formula	case	theory	remark	distance from Rh to its nearest neighbor [Å]
an extra Rh atom in amorphous ZrO2	charge +3, mean over cells' lowest sites	r2SCAN	this method missed its lab check; a learned potential made the glass	1.99
an extra Rh atom in amorphous SrTiO3	charge +2, mean over cells' lowest sites	r2SCAN	this method missed its lab check; a learned potential made the glass	1.98
single added Rh atom in borophosphosilicate glass of composition B:P:Si = 3:2:14	net charge +2, mean of per-cell minimum-energy sites	r2SCAN	this method missed its lab check; the glass is a bond-switching model	2.08
an extra Rh atom in hydrogenated amorphous silicon carbonitride (SiCN:H) with 21% H	charge +2, mean over cells' lowest sites	r2SCAN	this method missed its lab check; the glass is a bond-switching model; the guest binds to a flaw of the glass in some cells; charge or spin leaves the guest in some cells	1.65